Calculated properties

Calculations on AlMe2(OiPr) adsorbed on Ru(0001), with a full layer of H in fcc hollows (molecular adsorption, coverage 0.99 nm⁻²) with r2SCAN+rVV10 (remark: at best metastable, as a reacted form is lower in r2SCAN+rVV10) yield a shortest adsorbate–surface H–Ru distance of 2.39 angstrom, a largest change in C-O bond length on adsorption of -0.022 angstrom, a largest change in C-H bond length on adsorption of 0.016 angstrom and a largest change in Al-O bond length on adsorption of 0.010 angstrom.